{"compound": "CrMn2Ru5", "space_group": "Cm", "method": "r2SCAN", "elastic shear modulus [GPa]": 109, "Young modulus [GPa]": 279, "Poisson's ratio ν": 0.28, "calculated density [g/cm3]": 10.3, "bulk modulus of elasticity [GPa]": 207, "universal anisotropy index A^U": 0.22}